Calculated properties

Crystal, Space group, Theory, Result
CaW2O7, Cmc21, r2SCAN, magnetization M 0.00 μ_B/atom
ZrRbCsF₆, "P6₃mc, no. 186", r2SCAN, cell volume per atom 19.3 Å3/atom